With PBE+D3(BJ), we obtain for palladium arsenide (PdAs<sub>2</sub>) (I4/mmm) ((001) in-plane biaxial strain of -1.2%) a lowest q = 0 optical phonon frequency ν<sub>opt</sub> (minus sign if imaginary) of 23.24 cm⁻¹. Calculations on hafnium platinum sulfide (HfPtS<sub>4</sub>) (C2/m) with HSE06@PBE yield a theoretical bandgap of 1.14 eV. With GGA-PBE, we obtain for wurtzite SiC (remark: doubtful: it includes the strain energy of another functional's geometry) an energy relative to the R3m phase of 3.45 meV atom⁻¹. When unstrained Y2O3 (Ia-3) is measured, the electronic permittivity is 3.64 and the refractive index is 1.92 (average index). Calculations on yttrium oxide (Y<sub>2</sub>O<sub>3</sub>) (P-3m1) (lattice fixed to that of La<sub>2</sub>O<sub>3</sub>) with PBE+D3(BJ)-ATM yield a lowest q = 0 optical phonon frequency ν<sub>opt</sub> (minus sign if imaginary) of -78.49 cm⁻¹, a one-third of the trace of the high-frequency dielectric tensor of 4.452, a direction-averaged n(0) of 2.110 and a birefringence (n<sub>e</sub> − n<sub>o</sub>) of -0.013. Calculations on ordered Cs<sub>2</sub>Hf<sub>0.5</sub>Ti<sub>0.5</sub>Cl<sub>6</sub> (R-3m) with GGA-PBE yield a lowest q = 0 optical phonon frequency ν<sub>opt</sub> (minus sign if imaginary) of 22.20 cm⁻¹. With GGA-PBEsol, we obtain for ordered Zr<sub>0.5</sub>Ti<sub>0.5</sub>Se<sub>2</sub> (I-4m2) (uniaxially strained by +1.5% along [100]) a unit cell dimension c of 10.45 Å, a crystal density of 5.317 g cm⁻³, a mean nearest-neighbour distance of 2.559 Å, a shortest Ti nearest-neighbour distance of 2.515 Å, a d<sub>max</sub> from Ti to its first coordination shell of 2.629 Å and a ⟨ε<sub>⊥</sub>⟩ of -0.256 %. Calculations on Hf<sub>2</sub>GeO<sub>6</sub> (P-3m1) with TPSS yield a conduction-band effective mass of 0.82 m_e. With HSE06@PBE, we obtain for a nanosheet of molybdenum sulfide (MoS<sub>2</sub>) a conduction band minimum below the vacuum level of 3.93 eV. Calculations on ordered Mg<sub>0.25</sub>Cd<sub>0.5</sub>Zn<sub>0.25</sub>Te (Cm) ((001) in-plane biaxial strain of -2%) with PET-OMAD-S (machine-learned potential) yield a volume per atom of 31.8 Å³ per atom. Calculations on cesium rubidium tin bromide (CsRbSnBr<sub>6</sub>) (F-43m) (lattice fixed to that of CsRbSnI<sub>6</sub>) with optB88-vdW yield an arithmetic mean of the Voigt and Reuss shear moduli of 2.74 GPa, a Young's modulus (Voigt–Reuss–Hill average) of 6.17 GPa, an elastic stiffness c11 of 6.24 GPa, an elastic stiffness c12 of 0.98 GPa and an elastic stiffness c44 of 2.82 GPa. Calculations on LiF<sub>2</sub>H (R-3m) ((0001) in-plane biaxial strain of -2%) with GGA-PBE yield an E(ε) − E(0) of 2.832 meV atom⁻¹ and a half-trace of the in-plane stress tensor (compression negative) of -1.802 GPa. With HSE, we obtain for ordered AlP<sub>0.5</sub>Sb<sub>0.5</sub> (R3m) ((10-10)-plane biaxial strain: -1.5%, cell clamped out of plane) a theoretical bandgap of 0.99 eV. With r2SCAN+rVV10, we obtain for platinum palladium lead germanide (Pt<sub>5</sub>Pd<sub>3</sub>Pb<sub>2</sub>Ge<sub>2</sub>) (Pmm2) (external pressure of 4.5 GPa) a theoretical bandgap of 0.00 eV. Calculations on lanthanum yttrium hafnium oxide (LaYHf<sub>2</sub>O<sub>7</sub>) (Imma) ((100) in-plane biaxial strain of +0.5%) with GGA-PBEsol yield a volume per atom of 13.4 Å³ per atom. With revPBE, we obtain for hafnium tin nitride (Hf<sub>5</sub>SnN<sub>6</sub>) (C2/m) (remark: doubtful: it includes the strain energy of another functional's geometry) an E<sub>form</sub> of -1.00 eV atom⁻¹. Calculations on Fe2SeTe (P4mm) with rev-vdW-DF2 yield a density of states within about 0.2 eV of the Fermi energy of 0.784 states/eV per atom, an average v<sub>F</sub> of 2.638 10⁵ m/s, a spin polarization P close to the Fermi level of 0.91 % and a largest atomic spin magnetic moment of 1.745 μ_B. With r²SCAN, we obtain for zinc-blende BeS (F-43m) (uniaxially strained by -3% along [001]) a theoretical lowest direct bandgap of 6.072 eV. Calculations on ordered Sn<sub>0.5</sub>Si<sub>0.125</sub>Ge<sub>0.375</sub> (P3m1) ((0001) in-plane biaxial strain of -1.5%) with DFT-LDA yield a volume per atom of 26.3 Å³ per atom. Calculations on Ga3Al4P7 (R3m) (R3m order with 14% unlike pairs) with HSE yield a theoretical lowest direct bandgap of 2.743 eV. In experiments on unstrained Sn3N4 (γ, spinel, Fd-3m), the density is 7.42 g/cm³. Calculations on tin nitride (Sn<sub>3</sub>N<sub>4</sub>) (P31c) (uniaxially strained by -1.2% along [1-100]) with GGA-PBEsol yield an a-axis length of 9.034 Å, a unit cell dimension c of 6.612 Å, a crystal density of 5.809 g cm⁻³, a mean nearest-neighbour distance of 2.028 Å, a shortest Sn nearest-neighbour distance of 2.021 Å and a d<sub>max</sub> from Sn to its first coordination shell of 2.061 Å. Calculations on 1T-PtS<sub>2</sub> (P-3m1) (lattice fixed to that of PtSe<sub>2</sub>) with r2SCAN+rVV10 (remark: doubtful: it relaxed to a cell whose proportions differ from the given one's by over 8%) yield a lowest q = 0 optical phonon frequency ν<sub>opt</sub> (minus sign if imaginary) of 263.2 cm⁻¹. Calculations on ZrTiO4 (Cmmm) (+0.5% biaxial strain in the (001) plane) with rigid-ion Morse (force field) yield an E(ε) − E(0) of 0.837 meV atom⁻¹ and a half-trace of the in-plane stress tensor (compression negative) of 2.294 GPa. Calculations on Te<sub>8</sub>O (C2) with GGA-PBEsol yield a v<sub>t</sub> (polycrystal) of 1.631 km/s and a Debye temperature Θ<sub>D</sub> from the average sound velocity of 176.1 K. With GGA-PBE, we obtain for vanadium platinum silicide (VPtSi) (F-43m) a net magnetization of 0.33 μ_B/atom. With GGA-PBEsol, we obtain for Hg<sub>2</sub>Zn<sub>4</sub>Se<sub>3</sub>Te<sub>3</sub> (P3m1) an E<sub>form</sub> of -0.38 eV atom⁻¹. With GGA-PBEsol, we obtain for ordered PbZr<sub>0.5</sub>Ti<sub>0.5</sub>O<sub>3</sub> (Pmm2) (remark: doubtful) a hole effective mass (harmonic mean over directions) of 0.509 m_e. With DFT-LDA, we obtain for Zn<sub>4</sub>SO<sub>7</sub> (F-43m) a lowest q = 0 optical phonon frequency ν<sub>opt</sub> (minus sign if imaginary) of -46.43 cm⁻¹. Calculations on PbSiAs<sub>2</sub> (P3m1) with PBE+D3(BJ) yield a crystal density of 5.649 g cm⁻³, a mean nearest-neighbour distance of 2.463 Å, an a-axis length of 3.883 Å, a unit cell dimension c of 8.670 Å and an average As-site bond length (first coordination sphere) of 2.431 Å. Calculations on niobium vanadium molybdenum sulfide (NbV<sub>2</sub>MoS<sub>6</sub>) (R3) ((0001)-plane biaxial strain: +1.5%, cell clamped out of plane) with GGA-PBEsol yield a net magnetization of 0.08 μ_B/atom. With GGA-PBE, we obtain for Na<sub>2</sub>SnTeO<sub>6</sub> (R-3) an E<sub>form</sub> of -1.45 eV atom⁻¹. Calculations on gallium aluminum arsenide (Ga<sub>2</sub>AlAs<sub>3</sub>) (P3m1) ((0001) in-plane biaxial strain of +2.4%) with GW (G0W0@PBE) yield a theoretical lowest direct bandgap of 0.681 eV. With MACE-MPA-0 (machine-learned potential), we obtain for ordered Mg<sub>0.5</sub>Zn<sub>0.5</sub>O (P3m1) a volume per atom of 12.3 Å³ per atom.